We ran DFT-PBE on InAlAsSb (space group Pmm2) (-0.5% biaxial strain in the (001) plane) and found that its lowest optical phonon frequency at Γ (imaginary shown as negative) is 57.28 1/cm.

We ran PET-MAD-S 1.6 (machine-learned potential) on strontium aluminum tantalate (space group P4/mmm) and found that its volume is 12.0 Å³/atom.

When VMnAl2B2 (space group Amm2) (+2% biaxial strain in the (001) plane) is calculated with DFT-PBEsol, the volume is 10.5 Å³/atom.

When ScBi2AlO6 (space group R3) (+2% biaxial strain in the (0001) plane) is calculated with DFT-PBE, the energy relative to the unstrained structure is 8.533 meV/atom and the average in-plane normal stress (+ tensile, − compressive) is 5.433 GPa.

We ran PET-MAD-S 1.6 (machine-learned potential) on ScVSiGe (space group Pmc2_1) (-0.8% biaxial strain in the (100) plane) and found that its volume is 15.7 Å³/atom.

When CdZnGa4O8 (space group C2/m) (-1% biaxial strain in the (001) plane) is calculated with DFT-PBE, the maximum first-shell bond length around zinc is 2.185 angstrom and the strain component in the direction normal to (001) is 0.795 %.

When AsPO5 (space group Cc) is calculated with MACE-MPA-0 (machine-learned potential), the formation energy per atom is -1.64 eV atom⁻¹.

We ran DFT (LDA) on MnNiP (space group P-62m) and found that its volume is 10.6 Å³/atom.

We ran PET-OMat-S (machine-learned potential) on PtCo2Si3 (space group P4/mmm) and found that its single-crystal elastic constant C11 is 248.1 GPa, its single-crystal elastic constant C12 is 162.4 GPa, its single-crystal elastic constant C13 is 157.8 GPa, its single-crystal elastic constant C33 is 231.3 GPa and its single-crystal elastic constant C44 is -175.9 GPa.

When PZT 50/50 (space group R3m) is calculated with PW91 (remark: doubtful: it includes the strain energy of another functional's geometry), the formation energy per atom is -2.43 eV atom⁻¹.

When RhCu2Al6 (space group P2/m) is calculated with DFT (r2SCAN), the lattice constant a is 5.054 angstrom, the length of lattice vector b is 4.203 angstrom, the cell parameter along the c axis is 6.896 angstrom, the density is 4.457 g cm⁻³, the ⟨dNN⟩ is 2.501 angstrom and the conventional unit cell angle β is 94.72 degrees.

We ran PET-OMAD-S (machine-learned potential) on cadmium germanium nitride (space group R3m) and found that its volume is 13.4 Å³/atom.

We ran SevenNet-0 (machine-learned potential) on SiGa (space group P6_3mc) (remark: doubtful: it relaxed to a cell whose proportions differ from the given one's by over 8%) and found that its volume is 22.5 Å³/atom.

We ran MACE-MPA-0 (machine-learned potential) on KAlNb2O6 (space group P4/mmm) and found that its formation energy per atom is -2.25 eV atom⁻¹.

We ran DFT-PBE on PdFeCo (space group I4mm) and found that its Drude plasma energy ħω_p along the c axis is 5.314 eV, its product of resistivity and electron mean free path, averaged over directions is 9.899 10⁻¹⁶ Ω m², its (ρλ)_ab is 9.405 10⁻¹⁶ Ω m² and its ρλ product along [001] is 11.06 10⁻¹⁶ Ω m².

We ran r2SCAN+D3(BJ) on Al8Se7S (space group Pm) (remark: doubtful) and found that its electron effective mass m* is 0.48 m0.